Computed values

Calculations on CsRbK$_{2}$Pt$_{2}$Te$_{4}$ (C2) (-0.5% biaxial strain parallel to (010)) with DD-r2SCANH+SOC yield a calculated band gap of 1.94 eV.
Calculations on C4H6N4O4 (R-3) (at 4 GPa) with rVV10 (remark: without LO-TO splitting) yield a highest zone-center phonon of 3410 cm⁻¹.
Calculations on Si2CAs4 (Aea2) with PET-OMat-S (machine-learned potential) yield a lowest optical phonon at the zone centre (negative if imaginary) of 41.02 cm⁻¹.
Calculations on PbCdF$_{4}$ (P4/mmm) with DD-r2SCANH yield a calculated band gap of 6.11 eV.
Calculations on ZrTiTe4 (P2/m) (+2.4% biaxial strain in the (100) plane) with r2SCAN+D3(BJ) yield a longest distance from Zr to its first shell of neighbours of 2.900 Å and a strain normal to the (100) plane of -1.353 %.
With rev-vdW-DF2, we obtain for TaNbPtS$_{6}$ (Cm) a formation energy of -0.88 eV per atom.
With DFT-r2SCAN, we obtain for WMnFeGa (P-43m) a density of 12.06 g/cm³, a mean distance to the nearest neighbour of 2.512 Å and a lattice constant a of 5.855 Å.
With DFT (LDA), we obtain for Ag$_{4}$S$_{3}$ (I4$_{1}$/amd) a calculated band gap of 0.00 eV.
With SCAN0, we obtain for ZnS (P3m1) (-2.4% biaxial strain parallel to (11-20)) a calculated band gap of 4.40 eV. In the lab, unstrained ZnS (phase not stated) shows a band gap of 3.6 eV (300 K).
Calculations on Hf3ZrFe4 (I4/mmm) (I4/mmm order with 50% unlike pairs) with r2SCAN-L (remark: doubtful: it includes the strain energy of another functional's geometry) yield an energy relative to the P4/mmm order of 0.394 meV/atom.
With DFT-r2SCAN, we obtain for BeZnSe$_{2}$ (P1) a calculated band gap of 3.01 eV.
With DFT-r2SCAN, we obtain for LaIr$_{2}$In$_{2}$ (I4/mmm) a bulk modulus of 111 GPa.
Calculations on CaLa$_{2}$Zn$_{6}$ (P6/mmm) (+0.75% [0001] uniaxial strain) with DFT-PBEsol yield a calculated band gap of 0.00 eV.
Calculations on HfZrVSe6 (R3) with PBEsol+DMFT yield a largest lasting moment of a d shell in the paramagnet of 1.368 μB, a largest instantaneous moment of a d shell of 2.103 μB and a mass enhancement of the quasiparticles of 2.197.
Calculations on Ir$_{3}$Si$_{2}$ (P-3m1) (+1% biaxial strain parallel to (0001)) with DFT-HSE06 yield a calculated band gap of 0.00 eV.
Calculations on Ga$_{3}$AlAs$_{3}$Sb (R3m) (-2.4% biaxial strain parallel to (0001)) with N12 yield an energy relative to the unstrained cell of 14.65 meV/atom and a mean in-plane stress, positive in tension of -3.920 GPa.